| crystal | system | method | remark | adsorption energy with surface reaction, referenced to the gas-phase molecule (exothermic negative) [eV] |
|---|---|---|---|---|
| Mo(NMe2)4 adsorbed on dried amorphous SiO2, with strained, exposed Si and 1.4 free OH per nm² | coverage 0.69 per nm², reacted: split into MoC6H18N3 (on O) and C2H6N (on Si), 1 Mo-N bond opened | RPBE-D3//r²SCAN+rVV10 | the same calculation in r2SCAN+rVV10 missed its lab check; one small patch, and a learned potential made the glass; the surface is metastable, as it has a lower form; other products may be lower | -2.17 |
| clean p(2×2) Si(100) with tilted (buckled) surface dimers and adsorbed WCl<sub>6</sub> | coverage 0.85 per nm², reacted: split into WCl3 (on Si) and 3 × Cl (on Si), 3 W-Cl bonds opened | rev-vdW-DF2//r²SCAN+rVV10 | the same calculation in r2SCAN+rVV10 missed its lab check; other products may be lower | -4.79 |
| SF4 adsorbed on hydroxylated monoclinic HfO2(-111), with 2.3 terminal OH and 2.3 bridging OH per nm² | coverage 0.76 per nm², reacted: split into SF3 (on O) and F (on Hf), 1 S-F bond opened | rev-vdW-DF2//r²SCAN+rVV10 | not checked against measurements; other products may be lower | -1.40 |
| SF<sub>4</sub>/α-Al<sub>2</sub>O<sub>3</sub>(0001) (clean surface) | coverage 0.73 per nm², reacted: split into SF3 (on O) and F (on Al), 1 S-F bond opened | ωB97M-V//r²SCAN+rVV10 | not checked against measurements; other products may be lower | -1.93 |